ordered Hf$_{0.5}$Zr$_{0.5}$O$_{2}$ in Pc, #7, $\mathrm{Sc_{Hf}}$, μ$_{tot}$(q = +1) = 2 μB, μ$_{tot}$(q = 0) = 1 μB; HSE06 hybrid DFT (remark: the same atoms are lower as another defect; the host also self-traps holes; from an extrapolated curve; such barriers missed their lab check, and real ones can be far lower); classical barrier for hole capture at charge state 0 (configuration-coordinate diagram): 0.08 eV; Marcus-theory energy barrier to hole capture, initial charge 0: 0.09 eV
MgO in Fm-3m, Pb on Mg's site, net spin 1 μB at charge +1 and 0 μB at charge 0; HSE06 hybrid DFT (remark: such barriers missed their lab check, and real ones can be far lower); classical barrier for electron capture at charge state +1 (configuration-coordinate diagram): 0.99 eV; Marcus barrier for electron capture in charge state +1: 1.07 eV; classical barrier for hole capture at charge state 0 (configuration-coordinate diagram): 0.96 eV; Marcus-theory energy barrier to hole capture, initial charge 0: 0.76 eV
monoclinic Ga$_{2}$O$_{3}$, ($\mathrm{N_{O}}$–$\mathrm{V_{Ga}}$) defect complex, Ga site: 4-fold O coordination, mean distance 1.84 Å, O site: 3-fold Ga coordination, mean distance 1.91 Å, net moment 1 μB (q = +3) and 0 μB (q = +2), metastable geometry for q = +2; DD-r2SCAN (remark: one charge is never the lowest (negative U); the same atoms are lower as another defect; it has rearranged away from the named sites; such barriers missed their lab check, and real ones can be far lower); classical barrier for electron capture at charge state +3 (configuration-coordinate diagram): 0.11 eV; Marcus barrier for electron capture in charge state +3: 0.10 eV
cubic Y$_{2}$O$_{3}$ in Ia$\bar{3}$, #206, $\mathrm{N_{O}}$, μ$_{tot}$(q = +1) = 0 μB, μ$_{tot}$(q = 0) = 1 μB; r2SCAN meta-GGA (remark: one charge is never the lowest (negative U); the spin is unsure; the carrier changes its orbital on the way; one vibration describes it poorly; the host also self-traps holes; such barriers missed their lab check, and real ones can be far lower); classical barrier for hole capture at charge state 0 (configuration-coordinate diagram): 0.43 eV
monoclinic HfO$_{2}$ in P2$_{1}$/c, #14, ($\mathrm{C_{O}}$–$\mathrm{La_{Hf}}$) defect complex, O site with Hf coordination number 4 and average bond distance 2.20 Å, supercell moment 1 μB for charge 0, 0 μB for charge -1; HSE06 hybrid DFT (remark: the host also self-traps holes; such barriers missed their lab check, and real ones can be far lower); classical barrier for hole capture at charge state -1 (configuration-coordinate diagram): 1.06 eV; Marcus-theory energy barrier to hole capture, initial charge -1: 0.98 eV
2H-MoS$_{2}$, $\mathrm{Re_{Mo}}$, μ$_{tot}$(q = +1) = 0 μB, μ$_{tot}$(q = 0) = 1 μB; r2SCAN meta-GGA (remark: from an extrapolated curve; such barriers missed their lab check, and real ones can be far lower); classical barrier for electron capture at charge state +1 (configuration-coordinate diagram): 0.04 eV
bixbyite Sc$_{2}$O$_{3}$, $\mathrm{V_{Sc}}$, Sc site with O coordination number 6 and average bond distance 2.12 Å, supercell moment 1 μB for charge 0, 0 μB for charge -1; r2SCAN meta-GGA (remark: one charge is never the lowest (negative U); from an extrapolated curve; such barriers missed their lab check, and real ones can be far lower); classical barrier for hole capture at charge state -1 (configuration-coordinate diagram): 0.01 eV
ZnO, ($\mathrm{V_{Zn}}$–$\mathrm{H_{i}}$) defect complex, μ$_{tot}$(q = 0) = 1 μB, μ$_{tot}$(q = -1) = 0 μB; HSE06 hybrid DFT (remark: such barriers missed their lab check, and real ones can be far lower); classical barrier for electron capture at charge state 0 (configuration-coordinate diagram): 0.23 eV
α-Al$_{2}$O$_{3}$, $\mathrm{N_{O}}$, μ$_{tot}$(q = 0) = 1 μB, μ$_{tot}$(q = -1) = 0 μB; HSE06 hybrid DFT (remark: from an extrapolated curve; such barriers missed their lab check, and real ones can be far lower); classical barrier for hole capture at charge state -1 (configuration-coordinate diagram): 0.42 eV
alpha-quartz SiO2 in P3221, C on O's site next to P on Si's site, net spin 2 μB at charge +1 and 1 μB at charge 0; r2SCAN meta-GGA (remark: from an extrapolated curve; such barriers missed their lab check, and real ones can be far lower); classical barrier for electron capture at charge state +1 (configuration-coordinate diagram): 1.53 eV
GaAs, $\mathrm{Ta_{i}}$, μ$_{tot}$(q = +1) = 2 μB, μ$_{tot}$(q = 0) = 1 μB; DD-r2SCAN (remark: the carrier changes its orbital on the way; such barriers missed their lab check, and real ones can be far lower); classical barrier for electron capture at charge state +1 (configuration-coordinate diagram): 0.02 eV; Marcus barrier for electron capture in charge state +1: 0.02 eV; Marcus-theory energy barrier to hole capture, initial charge 0: 1.49 eV
rutile TiO$_{2}$, $\mathrm{V_{Ti}}$, μ$_{tot}$(q = -2) = 0 μB, μ$_{tot}$(q = -3) = 1 μB, q = -3 in a metastable atomic configuration; DD-r2SCAN (remark: one charge is never the lowest (negative U); depends on the cell's size; the host also self-traps holes; such barriers missed their lab check, and real ones can be far lower); classical barrier for hole capture at charge state -3 (configuration-coordinate diagram): 1.32 eV; Marcus-theory energy barrier to hole capture, initial charge -3: 2.11 eV
β-Si$_{3}$N$_{4}$, ($\mathrm{Al_{Si}}$–$\mathrm{C_{Si}}$) defect complex, μ$_{tot}$(q = -1) = 0 μB, μ$_{tot}$(q = -2) = 1 μB; DD-r2SCAN (remark: the pair isn't bound at some charges; from an extrapolated curve; such barriers missed their lab check, and real ones can be far lower); classical barrier for electron capture at charge state -1 (configuration-coordinate diagram): 0.05 eV
Si, ($\mathrm{S_{Si}}$–$\mathrm{O_{i}}$) defect complex, μ$_{tot}$(q = +1) = 1 μB, μ$_{tot}$(q = 0) = 0 μB, q = 0 in a metastable atomic configuration; HISS (remark: such barriers missed their lab check, and real ones can be far lower); classical barrier for electron capture at charge state +1 (configuration-coordinate diagram): 0.03 eV; Marcus barrier for electron capture in charge state +1: 0.00 eV
zinc-blende CdTe in F-43m, Cr on Cd's site, net spin 4 μB at charge 0 and 5 μB at charge -1; HSE06 hybrid DFT (remark: the carrier changes its orbital on the way; from an extrapolated curve; such barriers missed their lab check, and real ones can be far lower); classical barrier for hole capture at charge state -1 (configuration-coordinate diagram): 2.16 eV
zinc-blende SiC, $\mathrm{Mg_{Si}}$, μ$_{tot}$(q = -1) = 1 μB, μ$_{tot}$(q = -2) = 0 μB; DD-r2SCAN (remark: such barriers missed their lab check, and real ones can be far lower); classical barrier for electron capture at charge state -1 (configuration-coordinate diagram): 0.25 eV; Marcus barrier for electron capture in charge state -1: 0.34 eV; Marcus-theory energy barrier to hole capture, initial charge -2: 0.58 eV
C in Fd$\bar{3}$m, #227, $\mathrm{B_{i}}$, μ$_{tot}$(q = -1) = 0 μB, μ$_{tot}$(q = -2) = 1 μB, q = -1 in a metastable atomic configuration; r2SCAN meta-GGA (remark: the same atoms are lower as another defect; one charge would lose its carrier to a band; such barriers missed their lab check, and real ones can be far lower); classical barrier for electron capture at charge state -1 (configuration-coordinate diagram): 0.07 eV; Marcus barrier for electron capture in charge state -1: 0.07 eV
GaN, ($\mathrm{Al_{Ga}}$–$\mathrm{Li_{Ga}}$) defect complex, μ$_{tot}$(q = 0) = 2 μB, μ$_{tot}$(q = -1) = 1 μB; DD-r2SCAN (remark: from an extrapolated curve; such barriers missed their lab check, and real ones can be far lower); classical barrier for electron capture at charge state 0 (configuration-coordinate diagram): 1.54 eV; Marcus barrier for electron capture in charge state 0: 1.75 eV; classical barrier for hole capture at charge state -1 (configuration-coordinate diagram): 0.05 eV; Marcus-theory energy barrier to hole capture, initial charge -1: 0.02 eV
monoclinic ZrO2 in P21/c, Zn on Zr's site, net spin 0 μB at charge 0 and 1 μB at charge -1; DD-r2SCAN (remark: one charge is never the lowest (negative U); one vibration describes it poorly; the carrier changes its orbital on the way; the host also self-traps holes; from an extrapolated curve; such barriers missed their lab check, and real ones can be far lower); classical barrier for hole capture at charge state -1 (configuration-coordinate diagram): 0.27 eV; Marcus-theory energy barrier to hole capture, initial charge -1: 0.26 eV
rutile GeO2 in P42/mnm, Co on Ge's site, net spin 2 μB at charge -1 and 3 μB at charge -2, in a metastable form at charge -1; HISS (remark: a lower electronic state was found; from an extrapolated curve; such barriers missed their lab check, and real ones can be far lower); classical barrier for hole capture at charge state -2 (configuration-coordinate diagram): 0.86 eV
cubic In$_{2}$O$_{3}$, ($\mathrm{Mg_{In}}$–$\mathrm{V_{In}}$) defect complex, first In site 6-coordinate by O, mean 2.18 Å, second In site 6-coordinate by O, mean 2.19 Å, spin-only moments 4 μB (charge +2) and 3 μB (charge +1); HISS (remark: the same atoms are lower as another defect; the host also self-traps holes; such barriers missed their lab check, and real ones can be far lower); classical barrier for hole capture at charge state +1 (configuration-coordinate diagram): 0.01 eV; Marcus-theory energy barrier to hole capture, initial charge +1: 0.01 eV
zinc-blende GaP in F-43m, Cu on Ga's site, net spin 1 μB at charge -1 and 0 μB at charge -2; HISS (remark: from an extrapolated curve; such barriers missed their lab check, and real ones can be far lower); classical barrier for hole capture at charge state -2 (configuration-coordinate diagram): 1.10 eV